DFT results

compound	case	theory	remark	result
*SiH₃N(C(CH₃)(NCH₃))(CH₃) → *SiH₂N(C(CH₃)(NCH₃))(CH₃) + *H on CoSi₂(110) (Co/Si-term.)	-	r²SCAN+rVV10//rev-vdW-DF2	not checked against measurements	reaction energy E_rxn, non-interacting separate adsorbates -1.72 eV
OH-terminated amorphous InGaZnO₄ (6.9 OH nm⁻²)	O atom (in C2H7O3Sn; bonded to H and Sn) of the adsorbed product of the step O-Sn(OMe)3* + H2O → O-Sn(OH)(OMe)2* + MeOH (earlier: Sn(OMe)4 monomer binds at O-H and loses OMe as MeOH), coverage 0.86 × 10¹⁴ cm⁻²	HSE06 ΔSCF on r²SCAN+rVV10 geometries	its lab check passed, but had no case like this; one small patch, and a learned potential made the glass; the surface is metastable, as it has a lower form; the product may have lower forms	O 1s binding energy (referenced to the vacuum level of the adsorbate-free surface, calibrated to one measured line) 536.84 eV; E_B(O 1s) − E_B(substrate O 1s) 2.30 eV
V_O + F near the interface of o-Hf₀.₅Zr₀.₅O₂(100) on amorphous Al₂O₃	0.0 Å into the a-Al₂O₃ from interface 1	HISS	one site in one model; the glass itself may hold the carrier; the same calculation in HSE06 missed its lab check	E_t − E_V (+1/-1, o-Hf₀.₅Zr₀.₅O₂) 6.01 eV
amorphous Ga-Zn-O with Ga:Zn = 2:1	O atom (of a hydroxyl; neighbours Ga at 1.89 Å (which has 4 O), Zn at 2.09 Å (4 O), Zn at 2.45 Å (5 O); H at 0.990 Å; 0.99 Å from the defect) at interstitial H (charge -1; as a hydroxyl; nearest metals Ga at 2.2 Å, Ga at 2.2 Å, Zn at 2.4 Å, Ga at 2.9 Å and Ga at 3.1 Å)	r2SCAN meta-GGA	such values missed their lab check; a learned potential made the glass; metals trap two of the electrons; the sign means little, as η is near 1	C_Q(¹⁷O) 4.09 MHz; η_Q 0.96
single Zn adatom at an A step (with a square microfacet) of Cu(111)	-	GGA-PBEsol	the same calculation in r2SCAN+rVV10 missed its lab check on barriers	E_a for hopping on the upper terrace 0.055 eV; barrier to adatom hopping along the ascending step edge, on the lower terrace side 0.278 eV; descent saddle-point energy for the hop mechanism, relative to the upper-edge adsorption site 0.293 eV; Schwoebel barrier for hopping over the step edge (descent saddle less terrace saddle) 0.222 eV; E_a for step descent by exchange (initial state at the upper step edge) 0.405 eV; additional step-edge barrier for exchange descent, taken as descent saddle energy minus terrace saddle energy 0.334 eV
amorphous Ta₂O₅ surface with an OH density of 4.7 nm⁻²	reaction O-Zr(NMe2)3* + H2O → O-Zr(NMe2)2(OH)* + HNMe2 (co-reactant's ligand exchange; following O-H* + Zr(NMe2)4 → O-Zr(NMe2)3* + HNMe2; the grafted Zr is bonded to two O and one OH of the surface), 1.27 nm² surface cell	HSE06-D3(BJ)//r²SCAN+rVV10	not checked against measurements; one patch of a glass that a learned potential made; the reference surface relaxed to a lower form; the starting fragment isn't quite the equation's	adsorption energy before reaction, E(adsorbed) − E(separated) -0.78 eV; energy change from the separated reactants to the separated products, at the energetically preferred site found -0.65 eV
orthorhombic Hf₀.₅Zr₀.₅O₂(100) film on an amorphous SiO₂ substrate	O atom (bonded to 1 Si at 1.61 Å, 1 Hf at 2.17 Å and 1 Zr at 2.35 Å; 4.1 Å from the defect's centre; 0.1 Å into the amorphous SiO2 from the interface) at an O vacancy (charge +2; 3.0 Å into the orthorhombic Hf0.5Zr0.5O2 from the interface) in a stack	HSE06 ΔSCF	atoms' shifts narrowly missed their lab check; one small model of the interface; the alloy is an ordered stand-in; includes this model's interface dipole	oxygen 1s binding-energy shift relative to the mean line inside defect-free orthorhombic Hf₀.₅Zr₀.₅O₂ 1.17 eV
sapphire (Al₂O₃)	Pt interstitial defect, charge +1, spin 1/2, about C1 symmetry, nucleus: O with 4 Al at 1.91 to 2.06 Å and 1 Pt at 2.23 Å, 2.23 Å from the atom with the most spin	r²SCAN on HSE06 geometries	-	¹⁷O C_Q 2.32 MHz; Voronoi spin population of the atom 0.088 electrons
extra magnesium atom in a borosilicate glass with four B to 15 Si atoms	q = 0, average of the lowest-energy sites of the cells	DD-PBE0 on r²SCAN geometries	not checked against measurements; the glass is a bond-switching model	solution energy relative to a free Mg atom -0.31 eV
aqueous cleavage of the Hf-N bond of Hf(NH2)3-NHHf(NH2)3 (a cluster model of a nitrogen-rich nitride of Hf) by HF2⁻	3 additional explicit water molecules, 1 M etchant, pathway in which the metal first binds the incoming group	ωB97M-V/SMD//B3LYP-D4	this method missed its lab check; the metal has fewer neighbors than in many solids, so may react far more easily than its film; the metal may hold too few waters; ωB97M-V's barriers on metals are below measured ones; forms with a further bridge, which can be much lower, were left out	continuum solvation component of the Gibbs free energy barrier at 25 °C -16.7 kJ/mol; thermal enthalpy correction to ΔG‡ (excluding ZPE) at 25 °C -1.3 kJ/mol; −TΔS contribution to ΔG‡ at 25 °C 2.6 kJ/mol
(010)-oriented β-Ga₂O₃ with a hydroxylated surface (terminal OH: 5.8 × 10¹⁴ cm⁻², bridging OH: 5.8 × 10¹⁴ cm⁻²)	O atom (in C4H10GaO; bonded to C and Ga, and to Ga of the surface; accepting an H bond from O) of the adsorbed product of the step O-GaEt2* + N2O → O-GaEt(OEt)* + N2 (earlier: GaEt3 binds at O-H and loses Et as C2H6), coverage 0.73 × 10¹⁴ cm⁻²	HSE06 ΔSCF on r²SCAN+rVV10 geometries	its lab check passed, but had no case like this; the product may have lower forms	O 1s binding energy (referenced to the vacuum level of the adsorbate-free surface, calibrated to one measured line) 536.88 eV; E_B(O 1s) − E_B(substrate O 1s) 1.12 eV
a rearranged form of fluorinated monoclinic HfO2(-111), with F, after adsorbing 3.1 HF per nm²	1.31 nm² cell	RPBE//r²SCAN+rVV10	a rebuilt layer, which a real surface needn't reach	E_vac(modified) − E_vac(unmodified), each relative to the potential deep in the slab -0.87 eV